Computed values

unsupported ultrathin film of rutile-phase GeO₂ (P42/mnm) consisting of 10 cation planes parallel to (001), 2×2 cell, with 4 H2O taken up on each face per 78 Å² cell by r²SCAN+rVV10 (remark: not checked against measurements) → mean bond length in cation layer 1 (counted from the surface, mean of both faces) 1.827 Å, mean bond length in cation layer 2 (counted from the surface, mean of both faces) 1.885 Å, mean bond length in cation layer 3 (counted from the surface, mean of both faces) 1.888 Å, mean bond length in cation layer 4 (counted from the surface, mean of both faces) 1.888 Å, mean bond length in cation layer 5 (counted from the surface, mean of both faces) 1.887 Å
unsupported 8-cation-layer Hf₀.₅Zr₀.₅O₂ (011) slab cleaved from the centrosymmetric orthorhombic Pbcn phase, indexed on a 4.9 × 5.7 × 5.2 Å cell, Hf and Zr in alternate planes, with 2 H2O taken up on each face per 38 Å² cell by r²SCAN+rVV10 (remark: not checked against measurements; it may have no barrier to the lower form; sensitive to the arrangement of H; only metastable) → mean bond length in cation layer 1 (counted from the face with the higher vacuum level) 2.056 Å, mean bond length in cation layer 2 (counted from the face with the higher vacuum level) 2.086 Å, mean bond length in cation layer 3 (counted from the face with the higher vacuum level) 2.093 Å, mean bond length in cation layer 4 (counted from the face with the higher vacuum level) 2.086 Å, mean bond length in cation layer 5 (counted from the face with the higher vacuum level) 2.086 Å, mean bond length in cation layer 6 (counted from the face with the higher vacuum level) 2.091 Å